Simulation summary

## reaction Rh(cyclo[CH2CH2CHCHCH2CHCHCH])(Cp)* → Rh(Cp)* + cyclo[CH2CH2CHCHCH2CHCHCH]* on Rh(100)
r2SCAN+rVV10//rev-vdW-DF2 results
remark: this method puts whole depositions too far uphill; an adsorbate's ring lies on the surface, and has nearly left its metal
energy of reaction with all species adsorbed separately: -0.44 eV

## TiTaN2 (I4_1/amd), substitutional Sb impurity at the Ta site, chemically ordered alloy
DFT-r2SCAN results
remark: not checked against measurements
Sb impurity formation energy, referenced to bulk Sb and bulk Ta: 6.30 eV

## Ru(0001)-(2×2)-O (hcp hollow, 1/4 ML), band of the symmetric N-C stretch of CH3 bonded to N (4 modes per cell) at the reacting site after the step Ti(NMe2)4 → Ti(NMe2)3* + NMe2*, in-plane cell area of 1.0 nm²
r2SCAN+rVV10 results
remark: not checked against measurements; the product may have lower forms
infrared band strength per cell for out-of-plane polarisation: 41 km/mol

## antipolar orthorhombic (Pbca) ZrO2 co-doped with 6.25 cat.% Si and 6.25 cat.% Ti, zero pressure, one Zr28Si2Ti2O64 SQS
DFT (LDA) results
remark: not checked against measurements
short lattice constant of the pseudocubic cell: 4.939 angstrom
intermediate pseudo-cubic cell parameter: 5.015 angstrom
length of the longest pseudocubic cell edge: 5.157 angstrom

## SiCl(CH2)(CH3)2 + HCl abstraction channel of the gas-phase Cl + SiCl(CH3)3 reaction
PW6B95-D3(BJ)//ωB97X-D3(BJ) results
remark: the same calculation in ωB97M-V missed its lab check on activation energies; the saddle lies below the separated products
doublet TS enthalpy relative to isolated reactants (T = 298 K): -18.9 kJ mol⁻¹

## a-InGaO (In:Ga = 1:5), O atom (bonded to 3 Ga; 2.97 Å from the defect) at interstitial H (charge +1; as a hydroxyl; nearest metals Ga at 2.3 Å, Ga at 2.5 Å, Ga at 2.6 Å, Ga at 2.7 Å and Ga at 2.9 Å)
HSE06 on r2SCAN geometries results
remark: such values missed their lab check; a learned potential made the glass
oxygen-17 quadrupolar coupling C_Q: 6.22 MHz

## hydroxylated α-Al2O3(0001) slab carrying 15.3 bridging OH groups per square nanometer of surface, C atom (bonded to 3 H and N; one of 6 alike) of intact adsorbed Ta(NtBu)(NMe2)3, coverage 0.73 × 10¹⁴ cm⁻²
r2SCAN ΔSCF on r2SCAN+rVV10 geometries results
remark: not checked against measurements
core-level C 1s binding-energy shift (relative to C bonded to 3 H and N in gaseous Ta(NtBu)(NMe2)3, a mean over 6 such atoms): -1.22 eV
initial-state part of the C 1s shift (relative to C bonded to 3 H and N in gaseous Ta(NtBu)(NMe2)3, a mean over 6 such atoms): -0.32 eV
final-state (screening) part of the C 1s shift (relative to C bonded to 3 H and N in gaseous Ta(NtBu)(NMe2)3, a mean over 6 such atoms): -0.90 eV

## interstitial H near the interface of Si2N2O on Si(001), 0.5 Å into the Si from interface 1, bonded to 1 Si at charge +1, bonded to 1 Si at charge -1
DFT-HSE06 results
remark: one site in one model
net spin moment, q = -1: 0.00 Bohr magnetons
nearest-neighbor distance of the H atom, to Si, charge state -1: 1.493 angstrom
partial charge of the hydrogen atom from intrinsic atomic orbitals, charge state -1: -0.12 e

## bare TiN(100), one impact of a neutral 15 eV Ar atom, incident along the normal, aimed at a point 0.1 Å from the highest atom, which is N, on a line that passes 0.10 Å from N at the top and 0.10 Å from Ti 2.2 Å below the top, slab at 0 K, depths below the host's highest atom, negative above it
r2SCAN molecular dynamics results
remark: one trajectory, not a mean
potential energy change at 204 fs: 4.91 eV

## monoclinic ZrO2 (P2_1/c), pair made of a substitutional Ca impurity at the Zr site and a substitutional N impurity at the O site, charge +2, spin 1/2, on the O site with 3 Zr at a mean 2.09 Å, about C1 symmetry, nucleus: N with 2 O at 1.33 to 1.37 Å, 2 Zr at 2.48 to 2.58 Å and 1 Ca at 2.94 Å, part of the defect and with the most spin
DFT-HSE06 results
a_iso(¹⁴N): 41.4 MHz
nitrogen-14 anisotropic hyperfine parameter (A∥ − a)/2: 40.2 MHz
e²Qq/h (¹⁴N): 4.90 MHz
asymmetry of the EFG tensor: 0.39
integrated spin magnetization in the atom's Voronoi volume: 0.650 electrons
spin-up minus spin-down s occupation in the atom's PAW sphere: 0.022 electrons

## interstitial H in the near-interface region of a pseudomorphic Al0.25Ga0.75N/GaN(0001) heterostructure, 5.3 Å into the GaN from interface 1, the Ga face, (0001), of GaN against Al0.25Ga0.75N, bonded to 1 N at charge +1, bonded to 3 Ga at charge -1, Fermi level at the VBM of GaN, against H2 molecules
DFT-r2SCAN results
remark: one site in one model; its depth differs with its charge; not checked against measurements
E_f (q = +1): -0.10 eV

## a-InGaZnO (In:Ga:Zn = 10:1:1), O atom (bonded to 3 In and 1 Zn; 3.67 Å from the defect) at an O vacancy (charge +2; the missing O was bonded to 3 In; nearest metals In at 1.8 Å, In at 2.4 Å, In at 2.5 Å, In at 3.2 Å and In at 3.3 Å)
DFT-r2SCAN results
remark: not checked against measurements; a learned potential made the glass; without the cell's charged background, about 0.2 eV higher per unit of positive charge; with the core hole its sign may differ
O 1s binding energy shift without final-state effects, relative to the O average in the defect-free film: 0.29 eV
initial-state O 1s core-level binding energy shift relative to the same atom in the defect-free structure: -0.21 eV

## W_In near the a-HfO2/a-In3GaZn2O8 interface, 0.7 Å into the amorphous In3GaZn2O8 from interface 2, at a site bonded to 6 O, Fermi level at the VBM of amorphous In3GaZn2O8, against bcc W and tetragonal In
DFT-HSE06 results
remark: one site in one model; not converged with the cell's size; a hybrid's energy for a metal is a doubtful reference; not checked against measurements
E_f (q = +2): -5.14 eV

## β-Si3N4 (10-10) surface without adsorbates, surface Si atom (bonded to 4 N; 0.6 Å below the adsorbate-free surface's top heavy atom; one of 3 alike) beside intact adsorbed EtOH, coverage 0.76 × 10¹⁴ cm⁻²
HSE06 ΔSCF on r2SCAN+rVV10 geometries results
remark: its lab check passed, but had no case like this; a bond of the surface opens
BE(Si 2p3/2) relative to E_vac of the surface prior to adsorption (single-line experimental calibration): 108.43 eV
Si 2p3/2 binding energy shift relative to the substrate peak: 0.99 eV

## C on Si's site with added H near the interface of pseudomorphic Si0.75Ge0.25 on Si(001), 3.4 Å from interface 1 on the Si side
TASK results
remark: one site in one model; the same calculation in HSE06 missed its lab check
ε(0/-1) − E_VBM, Si0.75Ge0.25: 0.65 eV

## SnO2 in non-crystalline form, reaction Sn-O + HCl → Sn-Cl + H-O of one molecule with one Sn-O bond, single reaction site picked for a low TS: breaking bond 2.05 Å, first shell of attacked Sn 5 O, first shell of leaving O 3 Sn, angles to the bond at leaving atom 106° and 126°
PBE0-D3(BJ) on r2SCAN+rVV10 geometries results
remark: a learned potential made the glass
calculated electronic gap of the cell at k = 0 before the gas molecule enters: 3.08 eV

## Si3N4 on polar Al0.25Ga0.75N surfaces, Ga atom (bonded to 3 N at 1.88 to 1.89 Å; 2.3 Å from the defect's centre; 1.1 Å into the Al0.25Ga0.75N from the interface at the metal face (0001) of Al0.25Ga0.75N) at an N vacancy (charge +3; 1.2 Å into the amorphous Si3N4 from the interface at the metal face (0001) of Al0.25Ga0.75N) in a stack
HSE06 ΔSCF results
remark: atoms' shifts narrowly missed their lab check; one small model of the interface
ΔEB(Ga 2p) with respect to the mean EB inside the Al0.25Ga0.75N without the defect: 1.83 eV

## Si(100)-(2×1) with H-saturated dimers (1 H on each dimer Si), one impact of a neutral 50 eV Ar atom, incident at 75° from the normal, on a line that passes 1.98 Å from H 1.4 Å above the top and 1.01 Å from H 1.4 Å above the top, slab at 0 K
r2SCAN molecular dynamics results
remark: one trajectory, not a mean
largest depth attained by Ar along the inward normal from the uppermost host atom (negative above it): -1.78 angstrom
smallest projectile–H internuclear distance during the collision: 1.67 angstrom
smallest projectile–Si internuclear distance during the collision: 2.34 angstrom
max. recoil energy (target Si atoms): 0.49 eV
max. recoil energy (target H atoms): 2.85 eV

## a-InGaZnO (In:Ga:Zn = 2:1:3), O atom (bonded to 1 In, 1 Ga and 1 Zn at 1.82 to 2.09 Å), no defects, quench #7
HSE06 on r2SCAN geometries results
remark: such values missed their lab check; a learned potential made the glass
oxygen-17 quadrupolar coupling C_Q: 5.06 MHz

## NiSi (Pnma), vanadium hopping between interstitial positions, lattice parameters b < a < c
DFT-r2SCAN results
remark: not checked against measurements
migration energy along [010]: 2.40 eV
upper limit of the migration energy within the (001) plane: 2.71 eV
upper bound on the migration barrier for three-dimensional diffusion: 2.75 eV
transition-state solution energy of V, highest saddle, vs. elemental bulk V: 4.15 eV
E_int − E_min, with E_int for the true interstitial and E_min for the lowest-energy form, on a host site: 1.98 eV
diffusion barrier between interstitial sites, excluding paths that rest on a host atom's site: 0.73 eV

## amorphous InGaZnO4, In atom (bonded to 6 O; to 5 O without the defect; 3.49 Å from the defect) at an O vacancy with one H 2.7 Å away (charge -1; as H on metal; the missing O was bonded to 1 In and 2 Zn; the metals nearest to the vacant site are Zn at 1.2 Å, Zn at 1.8 Å, In at 2.3 Å, Ga at 2.9 Å and Ga at 2.9 Å)
DFT-r2SCAN results
remark: not checked against measurements; a learned potential made the glass; metals trap two of the electrons, and in HSE06 such forms are almost never as stable as charge +1; without the cell's charged background, about 0.2 eV higher per unit of positive charge; with the core hole its sign may differ
In 1s binding energy shift without final-state effects, relative to the In average in the defect-free film: 0.05 eV
initial-state In 1s core-level binding energy shift relative to the same atom in the defect-free structure: -0.02 eV

## GaN(0001), with three Cl for every four top Ga atoms, reaction GaBr* + Cl* + HBr(g) → GaBr2* + HCl(g) at a top Ga atom (originally bonded to 3 N and 2 Cl), 1.05 nm² cell
r2SCAN+rVV10 results
remark: not checked against measurements; the polar slab has an unscreened field
energy of reaction for ligand uptake: -0.05 eV

## Mo (Im-3m), ordered alloy with Pb substituting for 1 of 16 Mo atoms, Mo15Pb (Pm-3m), neutral cell, [100] uniaxial tension with lateral and shear stresses relaxed
DFT-r2SCAN results
transverse strain perpendicular to the loading direction and to [010] at 1% tensile strain: -0.3 %
transverse strain perpendicular to the loading direction and to [010] at 2.5% tensile strain: -0.7 %
transverse strain perpendicular to the loading direction and to [010] at 5% tensile strain: -1.4 %
transverse strain perpendicular to the loading direction and to [010] at 7.5% tensile strain: -2.2 %
transverse strain perpendicular to the loading direction and to [010] at 10% tensile strain: -2.9 %
transverse strain perpendicular to the loading direction and to [010] at 12.5% tensile strain: -3.8 %

## TiSi2 (Fddd), C54 structure, axes b < a < c, in uniaxial strain normal to (010), lateral lattice held
DFT-r2SCAN results
remark: not checked against measurements; approximate; only a few wavevectors were tested
true stress at the onset of the first instability (soft phonon mode): 28.5 GPa
tensile engineering strain at first instability: 15.6 %